r2SCAN predicts that the (100) aluminum(III) oxide surface (Cmc2₁) (9.7 Å thick film) has an ionization potential of 8.97 eV.
HSEsol gives a 2D slab of HfSeTe (P2₁/m) (1L) (remark: doubtful: this k-mesh is coarse for a metal) an ionization potential of 5.26 eV.
HSE06 gives the (112̄0) ordered Cs₁.₅Rb₁.₅Bi surface (P3m1) (16.1 Å thick film) an ionization potential of 2.33 eV.
HSE06 predicts that the neutral tellurium vacancy (V_Te) in a sheet of InSiTe₃ (simulation box of 30 atoms) (remark: doubtful: the step to a band edge, which was taken from another method's bands, may not hold here) has an ionization potential of 5.63 eV.
PBEsol predicts that the (100) BiSrLi surface (P4/nmm) (9.6 Å thick film) has an ionization potential of 3.29 eV.
HLE17 predicts that the (110) TaMg₂N₃ surface (C2/c) (9.9 Å thick film) has an ionization potential of 5.31 eV.
PBEsol predicts that the (112̄0) ordered Sc₀.₅In₀.₅N surface (P3m1) (7.1 Å thick film) has an ionization potential of 4.51 eV.
LDA gives the (100) surface of RuAsSe (P21) (11.2 Å film) an ionization potential of 5.34 eV.